ZrSi2 [Cmcm], neutral missing silicon atom (V_Si) by optB86b-vdW on r2SCAN geometries (remark: not checked against measurements) -> E_form vs. elemental bulk Si 1.02 eV
amorphous In-Zn oxide (In:Zn = 1:5), In atom (neighbours O at 2.09, 2.12, 2.16, 2.24, 2.35 and 2.44 Å; nearest metal Zn at 3.07 Å), defect-free, quenched sample 6 by r2SCAN ΔSCF (remark: not checked against measurements; a learned potential made the glass) -> In 3d XPS binding energy shift vs. the mean over In atoms in the defect-free film -0.02 eV
pristine TiN (100) facet, N atom (in H3N2; bonded to 2 H and N, and to Ti of the surface) of the adsorbed product of the step N2H4 → NHNH2* + H* (N2H4 dissociates at a bond to H), adsorbate coverage of 0.86 per nm² by RPBE ΔSCF on r2SCAN+rVV10 geometries (remark: not checked against measurements; the program warned about the relaxation's electronic state; the product may have lower forms) -> N 1s binding energy shift with respect to N bound to 2 H and another N in gaseous N2H4 (adsorbate-free surface's work function added) -2.62 eV
Rh monomer on Zn(0001) by r2SCAN+rVV10 (remark: the adatom is partly embedded, or the surface buckles under it) -> d_min(adatom–Zn) at the lowest-energy adsorption site 2.24 Å, adsorption height at the most stable site, measured from the clean surface's topmost atom 1.30 Å, Bader charge at the preferred adsorption site -0.60 e, adatom local spin magnetic moment, magnitude, by Hirshfeld analysis at the energetically most favourable site 0.00 Bohr magnetons
amorphous indium gallium oxide with an atomic In:Ga ratio of 2:1, O atom (of a hydroxyl; neighbours Ga at 1.87 Å (which has 5 O), In at 2.16 Å (6 O); H at 0.994 Å; 0.99 Å from the defect) at interstitial H (charge -1; as a hydroxyl; nearest metals Ga at 2.4 Å, In at 2.6 Å, Ga at 2.8 Å, In at 3.0 Å and In at 3.1 Å) by HSE06 on r2SCAN geometries (remark: such values missed their lab check; a learned potential made the glass; metals trap two of the electrons, and in HSE06 such forms are almost never as stable as charge +1) -> electric quadrupole coupling constant C_Q of the O-17 nucleus -5.04 MHz, EFG asymmetry parameter η 0.88
β-Si3N4 [P63/m], aluminum-silicon pair (Al_Si–Si_N), charge +1, spin 1/2, on the N site with 3 Si at a mean 1.73 Å, about C1 symmetry, nucleus: Si with 3 N at 1.71 to 1.73 Å and 1 Si at 2.21 Å, 2.21 Å from the atom with the most spin by PBEsol on HSE06 geometries (remark: this charge is never the stable one; the isotropic part lacks core polarization) -> ²⁹Si isotropic hyperfine coupling constant -20.6 MHz, anisotropic part b of the silicon-29 hyperfine interaction (where A∥ = a + 2b) -4.08 MHz
gaseous SnCl2(OMe), name: dichloro(methoxo)tin by G0W0@ωB97X-D3(BJ)//ωB97X-D3(BJ) (remark: not checked against measurements) -> electron binding energy of occupied level 19, numbered downward from the highest with degenerate levels taken together 24.8 eV, electron binding energy of occupied level 20, numbered downward from the highest with degenerate levels taken together 25.2 eV, electron binding energy of occupied level 21, numbered downward from the highest with degenerate levels taken together 30.7 eV
gaseous MoCp2Cl, name: chlorobis(cyclopentadienyl)molybdenum by binary-encounter-Bethe (BEB) theory on G0W0 levels//ωB97X-D3(BJ) (remark: not checked against measurements) -> maximum total electron ionization cross section σ_max 35.0 Å², electron energy at the ionization cross section maximum 68 eV
Mo(110)-(2×1) with 0.5 ML of O in threefold hollow sites, C atom (in C12H10Co2O6; bonded to H, C and 2 Co) of reacted dicobalt hexacarbonyl tert-butylacetylene (rearranged), adsorbate coverage of 0.55 per nm² by RPBE ΔSCF on r2SCAN+rVV10 geometries (remark: not checked against measurements; other products may be lower) -> core-level C 1s binding-energy shift (relative to C bonded to H, C and 2 Co in gaseous CCTBA, after adding the adsorbate-free surface's work function) -1.10 eV
amorphous indium gallium oxide with an atomic In:Ga ratio of 1:5, O atom (bonded to 1 In and 3 Ga; 3.59 Å from the defect) at an O vacancy (charge +2; the missing O was bonded to 1 In and 2 Ga; nearest metals Ga at 2.5 Å, In at 2.7 Å, In at 3.4 Å, Ga at 3.6 Å and Ga at 3.7 Å) by r2SCAN (remark: not checked against measurements; a learned potential made the glass; includes a lasting rearrangement of the glass; without the cell's charged background, about 0.2 eV higher per unit of positive charge; with the core hole its sign may differ) -> initial-state contribution to the O 1s binding energy shift from the average over O atoms in the defect-free film 0.81 eV, initial-state O 1s core-level binding energy shift relative to the same atom in the defect-free structure 0.22 eV
baddeleyite (ZrO2), yttrium-yttrium pair (Y_Zr–Y_Zr), ground-state configuration in each charge state by r2SCAN (remark: the pair may not be bound; its two charges lie on unlike sites or axes; not checked against measurements) -> (0/2-) transition level above the valence band 0.34 eV, pressure derivative of the (0/-2) level position above the valence-band maximum 9 meV/GPa, pressure coefficient of E_C − ε(0/-2) -8 meV/GPa
amorphous HfO2 bearing 6.7 OH groups per square nanometer, C atom (in C7H11HfN; bonded to H, 2 C and Hf; one of 5 alike) of the adsorbed product of the step O-H* + O-Hf(C5H5)(NMe2)2* → (O)2Hf(C5H5)(NMe2)* + HNMe2 (earlier: HfCp(NMe2)3 binds at O-H and loses NMe2 as HNMe2), adsorbate coverage of 0.84 per nm² by r2SCAN ΔSCF on r2SCAN+rVV10 geometries (remark: not checked against measurements; one small patch, and a learned potential made the glass; the product may have lower forms) -> C 1s core-level shift (CLS) referenced to the C atom with H, 2 C and Hf neighbors in an isolated HfCp(NMe2)3 molecule -0.76 eV, initial-state part of the C 1s shift (relative to C bonded to H, 2 C and Hf in gaseous HfCp(NMe2)3) 0.03 eV, final-state part of the C 1s core-level shift relative to C bonded to H, 2 C and Hf in gas-phase HfCp(NMe2)3 -0.79 eV
the Σ9 (114) twin boundary in B20 CoSi by PBEsol + Landauer transport (remark: the same calculation in r2SCAN missed its lab check on pure metals' clean boundaries; sensitive to the cell, as the crystal has few channels; its magnetic state is unsure) -> resistance–area product (RA) 27.4 fΩ m², mean electron reflectivity 67.3 %, specific Landauer conductance (per unit area) 0.02453 ×10¹⁵ S/m²
amorphous In-Ga-Zn oxide (In:Ga:Zn = 3:1:1), O atom (bonded to 2 In, 1 Ga and 1 Zn; 3.30 Å from the defect) at interstitial H (charge -1; as H on metal; nearest metals In at 1.8 Å, In at 2.2 Å, In at 2.8 Å, Ga at 3.6 Å and In at 3.6 Å) by r2SCAN (remark: not checked against measurements; a learned potential made the glass; the structure isn't a minimum in HSE06; usually not the lowest form at this charge; includes a lasting rearrangement of the glass; without the cell's charged background, about 0.2 eV higher per unit of positive charge; with the core hole its sign may differ) -> initial-state contribution to the O 1s binding energy shift from the average over O atoms in the defect-free film 0.23 eV, initial-state O 1s core-level binding energy shift relative to the same atom in the defect-free structure 0.18 eV
amorphous In-Ga-Zn-O (In:Ga:Zn = 4:1:1), Zn atom (bonded to 5 O; to 4 O without the defect; 2.70 Å from the defect) at interstitial H (charge -1; as a hydroxyl; nearest metals Zn at 2.4 Å, In at 2.5 Å, Zn at 2.7 Å, In at 2.8 Å and In at 3.0 Å) by r2SCAN (remark: not checked against measurements; a learned potential made the glass; it may ionize in a larger cell; metals trap two of the electrons, and in HSE06 such forms are almost never as stable as charge +1; without the cell's charged background, about 0.2 eV higher per unit of positive charge; with the core hole its sign may differ) -> initial-state contribution to the Zn 1s binding energy shift from the average over Zn atoms in the defect-free film -0.27 eV, initial-state Zn 1s core-level binding energy shift relative to the same atom in the defect-free structure -0.33 eV
single Cl-for-O substitution in an amorphous oxide with cation composition In:Ga:Zn = 3:2:1, Fermi energy set to the CBM, with respect to ½Cl2 and ½O2 by HSE06 (relaxed in HSE06) (remark: a learned potential made the glass; not checked against measurements) -> standard deviation of the defect formation energy across sites (q = +1) 0.55 eV
one additional Ni atom in a densified amorphous SiO2 network, energetically preferred site of each cell, arithmetic mean over cells by PBEsol on r2SCAN geometries (remark: not checked against measurements; the glass is a bond-switching model; this method may prefer other sites) -> (+/0) donor level above the valence band 3.22 eV, (0/-) acceptor level above the valence band 4.35 eV
h-BN [P63/mmc], boron-carbon pair (B_N–C_N), defect charge +1, lattice constants taken from experiment by r2SCAN (remark: such values missed their lab check, which had only other elements) -> B 1s binding energy shift relative to defect-free bulk in the initial-state approximation (single atom 3.9 Å from the defect centre) 1.07 eV, B 1s binding energy shift relative to defect-free bulk in the initial-state approximation (single atom 4.0 Å from the defect centre) 1.19 eV
surface reaction Al(C2H5)2(ads) + NiCl2(ads) → Al(C2H5)2Cl(ads) + NiCl(ads) on Al-terminated NiAl(100) by rev-vdW-DF2 (remark: this method missed its lab check) -> ΔE‡ from the separately adsorbed reactants 0.56 eV
Si vacancy near the interface of nitrided SiO2 on Si0.75Ge0.25(110) strained to Si, 8.5 angstroms inside the Si0.75Ge0.25 from interface 1, at a site with 3 Ge and 1 Si bonds by HISS (remark: one site in one model; the same calculation in HSE06 missed its lab check) -> ε(+1/0) − E_VBM, Si0.75Ge0.25 0.15 eV, ε(0/-1) − E_VBM, Si0.75Ge0.25 0.71 eV, ε(-1/-2) − E_VBM, Si0.75Ge0.25 1.14 eV
CH3CH2O adsorbed on the Ru(0001) surface with 2.5 preadsorbed acetylacetonate ligands per nm², 1.59 nm² cell, acac: acetylacetonate by rev-vdW-DF2 (remark: this method missed its lab check on clean surfaces; an adsorbed state may be short-lived; the clean surface's cell may differ in width) -> adsorption energy penalty vs. the clean surface (positive = weaker binding) 0.32 eV
amorphous gallium zinc oxide with an atomic Ga:Zn ratio of 1:1, Zn atom (bonded to 4 O; 3.51 Å from the defect) at an O vacancy with one H 2.8 Å away (charge -1; as H on metal; the missing O was bonded to 2 Ga and 1 Zn; the metals nearest to the vacant site are Ga at 1.5 Å, Zn at 1.9 Å, Ga at 2.1 Å, Zn at 3.3 Å and Ga at 3.4 Å) by r2SCAN (remark: not checked against measurements; a learned potential made the glass; metals trap two of the electrons; without the cell's charged background, about 0.2 eV higher per unit of positive charge; with the core hole its sign may differ) -> initial-state contribution to the Zn 1s binding energy shift from the average over Zn atoms in the defect-free film -0.21 eV, initial-state Zn 1s core-level binding energy shift relative to the same atom in the defect-free structure -0.03 eV
bilayer of a-ZrO2 on top of a-Al2O3, O vacancy (charge +2; 4.2 Å into the amorphous ZrO2 from the interface; nearest its centre are O at 1.6 Å, O at 1.8 Å and Zr at 2.0 Å) in a stack by PBEsol on HSE06 geometries (remark: atoms' shifts narrowly missed their lab check; one small model of the interface; includes a wider rearrangement of the stack; atoms move off their sites) -> defect-induced initial-state Zr 3d core-level shift for one atom 3.6 Å from the defect center 0.34 eV, defect-induced O 1s BE shift without final-state effects (one atom 3.7 Å from the defect center, 3rd highest signed value of the 3 site types there) 0.01 eV, defect-induced ΔE_B(O 1s) (initial state, one atom 3.7 Å from the defect center, 2nd highest of 3 distinct values there) 0.29 eV, defect-induced O 1s XPS binding energy shift in the initial-state approximation for the one atom of the highest-valued of 3 types located 3.7 Å from the center of the defect 0.53 eV
NH2 adsorbed on α-cristobalite SiO2(101) with 4.9 NH2 per nm², molecular adsorption, coverage 0.61 nm⁻² by ωB97M-V//r2SCAN+rVV10 (remark: not checked against measurements; the surface is metastable, as it has a lower form) -> electronic adsorption energy ΔE_ads, exothermic negative -0.42 eV
surface formed by adsorbing HF on bare rutile SnO2(110) at an areal density of 1.6 nm⁻², reaction HF(g) → HF(surface, split or whole), lateral cell area of 1.29 nm² by RPBE//r2SCAN+rVV10 (remark: not checked against measurements; sensitive to the slab's thickness) -> mean reaction energy between zero coverage and this coverage -1.51 eV, average reaction energy from 0.8 per nm² to this coverage -1.52 eV
gas-phase dissociative ionization e⁻ + NbF4(NEtMe) → NbF4⁺ + NEtMe + 2 e⁻ by PBE0-D3(BJ)//ωB97X-D3(BJ) (remark: not checked against measurements) -> thermochemical onset at 0 K 11.16 eV
amorphous In-Ga-Zn-O (In:Ga:Zn = 1:4:1), random O atom, non-defective by r2SCAN with half a core hole (remark: such values missed their lab check; a learned potential made the glass) -> center of gravity of the O K-edge absorption spectrum between 528 and 548 eV (broadened by 1 eV, calibrated against the measured peak of ZnO, highest of 64 sites) 539.91 eV, 1σ of the O K-edge XANES centroid (N = 64 sites) 0.27 eV, spectral centroid E_c of the O K-edge absorption over 528–548 eV at 1 eV broadening, calibrated using the measured ZnO peak and averaged over the 12 sites with 2 Ga + 1 Zn coordination 539.17 eV, O K-edge XAS centroid (528–548 eV, 1 eV broadening, calibrated to the measured ZnO peak, averaged over the 14 O sites bonded to 3 Ga) 539.35 eV, spectral centroid E_c of the O K-edge absorption over 528–548 eV at 1 eV broadening, calibrated using the measured ZnO peak and averaged over the 3 sites with 3 Ga + 1 Zn coordination 539.20 eV, spectral centroid E_c of the O K-edge absorption over 528–548 eV at 1 eV broadening, calibrated using the measured ZnO peak and averaged over the 15 sites with 1 In + 2 Ga coordination 539.04 eV
dissociative attachment of a free electron to WF5(NiPr2) (gas phase, products WF4(NiPr2)⁻ and F) by B2GP-PLYP-D3(BJ)//ωB97X-D3(BJ) (remark: not checked against measurements) -> thermochemical onset at 0 K 3.14 eV
Ni3Si [Pm-3m], Zr migration by the vacancy mechanism, on Ni's site, paired with a vacancy of Ni by optB86b-vdW on r2SCAN geometries (remark: the same calculation in r2SCAN missed its lab check) -> E_a for diffusion at constant c_v 0.56 eV
ordered Hf0.5Zr0.5O2 [Pc], carbon-titanium pair (C_O–Ti_Hf), polar orthorhombic phase, alternating Hf and Zr (001) planes, +2 charge state, 3-fold coordinated O site, C1 symmetry by HSE06 at r2SCAN's lattice -> ⟨d(C–O)⟩ over 2 O neighbors of the defect C 1.446 Å
amorphous indium gallium oxide with an atomic In:Ga ratio of 1:1, In atom (bonded to 6 O; to 7 O without the defect; 2.21 Å from the defect) at an O vacancy holding one H (charge -1; as H on metal; the missing O was bonded to 2 In and 2 Ga; nearest metals Ga at 1.9 Å, In at 2.1 Å, In at 2.2 Å, Ga at 2.3 Å and Ga at 3.6 Å) by HSE06 on r2SCAN geometries (remark: such values missed their lab check, which had only other elements; a learned potential made the glass; metals trap two of the electrons, and in HSE06 such forms are almost never as stable as charge +1) -> ¹¹⁵In nuclear quadrupole coupling constant (C_Q) -121 MHz
Pt(CH2CHCH2)2 + Si2H6 → PtH(CH2CHCH2) + CH2CHCH2SiH2SiH3 (gas-phase ligand exchange) by r2SCAN-D4//ωB97X-D3(BJ) (remark: not checked against measurements; a lower saddle may exist) -> relative enthalpy ΔH of the singlet TS in step 1 of 2 at 298 K (separated reactants as zero) 19.5 kJ mol⁻¹